Simulation summary

1. molybdenum dinitride (MoN2) (P-6m2): DFT (r2SCAN) stiffness coefficient c11 552 GPa, stiffness coefficient c12 188 GPa, stiffness coefficient c13 191 GPa, stiffness coefficient c33 1008 GPa, stiffness coefficient c44 213 GPa
2. AlPSe4 (P-42c): r²SCAN+rVV10 and r²SCAN stiffness coefficient c11 58.5 GPa, stiffness coefficient c12 2.4 GPa, stiffness coefficient c13 12.5 GPa, stiffness coefficient c33 19.0 GPa, stiffness coefficient c44 11.7 GPa, stiffness coefficient c66 2.6 GPa